Computed values

We ran GGA-PBEsol on Ti₂SO₃ (Amm2) (remark: doubtful: the cell and its end members may not have kept one structure) and found that its TiO₂–TiS₂ mixing energy (P42/mnm endmembers as reference) is 100.1 meV atom⁻¹. When Ti₂S₃O (Amm2) is calculated with GGA-PBE (remark: doubtful: it includes the strain energy of another functional's geometry), the TiO₂–TiS₂ mixing energy (P42/mnm endmembers as reference) is 45.38 meV atom⁻¹.